Calculated properties

wurtzite beryllia [P6₃mc, No. 186], oxygen-site vacancy complexed with hydrogen in an interstitial position, charge +1, atom: Be with 3 O at 1.58 Å, 1.9 Å from the defect / r2SCAN ΔSCF (remark: such values missed their lab check, which had only other elements; the H fills the vacancy; functionals differ on Be's initial-state shifts) / initial-state component of the beryllium 1s XPS chemical shift, referenced to the defect-free host 1.07 eV / final-state term of the Be 1s CLS (referenced to the defect-free bulk) 0.03 eV
beta-gallia, beryllium-on-gallium substitution complexed with a silicon-on-gallium substitution, charge 0, on the Ga site with 4 O at 1.84 to 1.87 Å, atom: Be with 4 O at 1.65 to 1.78 Å, part of the defect / r2SCAN ΔSCF (remark: such values missed their lab check, which had only other elements; functionals differ on Be's initial-state shifts) / initial-state contribution to the Be 1s core-level shift relative to substitutional Be on the Ga site in charge state -1 0.67 eV / final-state contribution to the Be 1s core-level shift relative to Be on the Ga site in charge state -1 0.01 eV